{"compound": "4H-SiC(11-20), otherwise H-terminated", "system": "reaction SiH3* → SiH2* + H* (decomposition of an adsorbed fragment; the group's H moves to a surface C atom that is bonded to its site) at two bonded surface atoms (Si-SiH3 and bare C), surface cell area 1.07 nm²", "method": "rev-vdW-DF2//r²SCAN+rVV10", "remark": "not checked against measurements", "reaction energy [eV]": -0.56}
{"compound": "molybdenum disilicide", "space_group": "No. 139", "system": "(110) facet, axes: 3.2 × 3.2 × 7.9 Å", "method": "optB88-vdW//rev-vdW-DF2", "remark": "not checked against measurements", "WF [eV]": 4.42, "observed": "MoSi2 (I4/mmm): work function 4.73 eV"}
{"compound": "copper", "space_group": "No. 225", "system": "W-P pair (W on Cu's site and P on Cu's site), periodic simulation cell of 108 sites", "method": "PBEsol on rescaled r²SCAN geometries", "remark": "the same calculation in r2SCAN missed its lab check on indium's pairs in Cu and Ag", "maximum binding energy among the configurations examined (attraction positive) [eV]": 0.369}
{"compound": "cleavage of the WOS–S bond in gas-phase WOS₂", "method": "B2GP-PLYP-D3(BJ)//ωB97X-D3(BJ)", "remark": "not checked against measurements; a ground state's spin is unsure", "BDE at 0 K [eV]": 4.93}
{"compound": "adlayer of NiCp on Ni/Si-terminated NiSi(111)", "system": "1.54 nm² surface supercell", "method": "rev-vdW-DF2", "remark": "not checked against measurements", "average formation energy per adsorbate at a coverage of 0.6 nm⁻², relative to bulk Ni and gas-phase CH₄ and H₂ [eV]": 4.04, "average formation energy per adsorbate at a coverage of 1.3 nm⁻², relative to bulk Ni and gas-phase CH₄ and H₂ [eV]": 4.07, "average formation energy per adsorbate at a coverage of 1.9 nm⁻², relative to bulk Ni and gas-phase CH₄ and H₂ [eV]": 4.09, "average formation energy per adsorbate at a coverage of 2.6 nm⁻², relative to bulk Ni and gas-phase CH₄ and H₂ [eV]": 4.11, "average formation energy per adsorbate at a coverage of 3.2 nm⁻², relative to bulk Ni and gas-phase CH₄ and H₂ [eV]": 4.42, "average formation energy per adsorbate at a coverage of 3.9 nm⁻², relative to bulk Ni and gas-phase CH₄ and H₂ [eV]": 4.66}
{"compound": "trimolybdenum silicide", "space_group": "No. 223", "system": "free-standing 0.48 nm diameter [100] nanowire, Mo₄Si₂ per period, 6 atoms in total", "method": "RPBE on rescaled r²SCAN geometries", "smeared DOS at E_F (Fermi level inside the gap) [states/(eV atom)]": 0.0166}
{"compound": "the gas-phase dissociative electron attachment e⁻ + ZrF2Cl → ZrF2 + Cl⁻", "method": "B2GP-PLYP-D3(BJ)//ωB97X-D3(BJ)", "remark": "not checked against measurements; a ground state's spin is unsure", "thermochemical threshold at 0 K [eV]": 1.89}
{"compound": "a-InGaZnO₄ obtained at a quenching rate of 270 K ps⁻¹", "system": "In atom (bonded to 5 O; to 4 O without the defect; 2.79 Å from the defect) at interstitial H (charge -1; as a hydroxyl; nearest metals Ga at 2.5 Å, Zn at 2.6 Å, Ga at 2.6 Å, In at 2.8 Å and Ga at 3.0 Å)", "method": "r2SCAN", "remark": "not checked against measurements; a learned potential made the glass; metals trap two of the electrons, and in HSE06 such forms are almost never as stable as charge +1; includes a lasting rearrangement of the glass; without the cell's charged background, about 0.2 eV higher per unit of positive charge; with the core hole its sign may differ", "initial-state In 1s binding energy relative to the average for indium in the defect-free film [eV]": -0.17, "In 1s binding energy shift in the initial-state approximation, relative to the same atom without the defect [eV]": 0.09}
{"compound": "Al₀.₆₇Sc₀.₃₃N (wurtzite), Y content 8.33% of cation sites", "system": "film orientation (0001), biaxial strain +2%, one Al₂₈Sc₁₆Y₄N₄₈ SQS, switching path: uniform, via layered hexagonal", "method": "PBEsol", "c-axis spontaneous polarization, half the polarization change on switching [μC/cm2]": 81.3}
{"compound": "HfO₂/SiO₂ bilayer on (001) silicon", "system": "Si atom (bonded to 2 O at 1.63 to 1.64 Å and 2 Si at 2.32 to 2.37 Å; 4.1 Å from the defect's centre; 0.6 Å into the Si from the Si/SiO2 interface at the channel's upper face) at interstitial H (charge -1; 2.2 Å into the amorphous SiO2 from the Si/SiO2 interface at the channel's upper face) in a stack", "method": "PBEsol ΔSCF on HSE06 geometries", "remark": "atoms' shifts narrowly missed their lab check; one small model of the interface; includes a wider rearrangement of the stack; the frozen core made Si's shifts 12% too large in test molecules", "Si 2p core-level binding-energy shift ΔE_B from the average peak position inside the pristine silicon [eV]": 1.54, "initial-state Si 2p CLS vs. the mean line of the defect-free Si interior [eV]": 0.87, "core-hole relaxation contribution to the Si 2p photoelectron binding-energy shift, with zero at the mean line inside the defect-free silicon [eV]": 0.67}
{"compound": "gaseous GeHBr3⁻", "system": "doublet, anion of: tribromogermane", "method": "ωB97X-D3(BJ)", "minimum stockholder (Hirshfeld) spin population at an individual Br atom": 0.10, "max. Hirshfeld spin on any one Br atom": 0.22}
{"compound": "AlN (wurtzite), Sb content 16.7% of cation sites", "system": "single-domain, fully relaxed Al₄₀Sb₈N₄₈ supercell, one special quasi-random structure", "method": "LDA", "remark": "not checked against measurements; the gap is narrow, which makes responses unsure", "e33 [C m⁻²]": 1.02, "e31 [C m⁻²]": -0.25, "e15 [C m⁻²]": -0.22, "piezoelectric modulus e31,f of a laterally clamped film [C m⁻²]": -0.57}
{"compound": "alpha-alumina", "space_group": "No. 167", "system": "As replacing Al, charge -3, spin 1/2, about C1 symmetry, nucleus: Al with 6 O at 1.83 to 1.98 Å, 4.56 Å from the atom with the most spin", "method": "DD-PBE0 on HSE06 geometries", "remark": "this charge is never the stable one; the isotropic part lacks core polarization", "²⁷Al isotropic hyperfine coupling constant [MHz]": 21.5, "axial hyperfine coupling constant b of ²⁷Al with A∥ = a + 2b [MHz]": 1.27}
{"compound": "H/Ge(110) surface, H-covered everywhere but the reaction site", "system": "reaction SiHCl3(g) → SiCl3* + H* (dissociative adsorption) at two bonded surface atoms (bare Ge and bare Ge), surface cell area 1.36 nm²", "method": "transition-state theory on HSE06-D3(BJ)//r²SCAN+rVV10 with a ωB97M-V cluster correction", "remark": "r2SCAN+rVV10 missed its lab check on barriers", "base-10 logarithm of the per-site rate (s⁻¹, per free site) of barrier crossing from the gas at 1 Torr and 300 °C": -4.2, "base-10 logarithm of the per-site rate (s⁻¹, per free site) of barrier crossing from the gas at 1 Torr and 400 °C": -3.4, "base-10 logarithm of the per-site rate (s⁻¹, per free site) of barrier crossing from the gas at 1 Torr and 500 °C": -2.8, "log10(k/s⁻¹) from the adsorbed state at 300 °C": 2.8, "log10(k/s⁻¹) from the adsorbed state at 400 °C": 4.1, "log10(k/s⁻¹) from the adsorbed state at 500 °C": 5.1}
{"compound": "gas-phase protolysis Ni(CH2CHCH2)Cp + HCOOH → Ni(HCOO)Cp + CH3CHCH2", "method": "transition-state theory with Eckart tunneling on r²SCAN-D4//ωB97X-D3(BJ)", "remark": "the same calculation in ωB97M-V missed its lab check on rates; needs a change of spin, so may be far slower", "log10(k_∞/cm³ molecule⁻¹ s⁻¹) at 100 °C on the triplet surface": -19.3, "log10(k_∞/cm³ molecule⁻¹ s⁻¹) at 200 °C on the triplet surface": -18.2, "log10(k_∞/cm³ molecule⁻¹ s⁻¹) at 300 °C on the triplet surface": -17.4, "log10(k_∞/cm³ molecule⁻¹ s⁻¹) at 400 °C on the triplet surface": -16.8}
{"compound": "the reaction Co(iPr-amd)2* → Co(CH3CH(CH3)NC(CH3)NC(CH3)CH3)(iPr-amd)* + H* on Co/Si-terminated CoSi(100)", "system": "iPr-amd: N,N'-diisopropylacetamidinate", "method": "optB88-vdW//rev-vdW-DF2", "remark": "this method puts whole depositions too far uphill; close to its periodic image, so may depend on the cell's size", "ΔE of reaction with adsorbates at infinite separation [eV]": 0.47}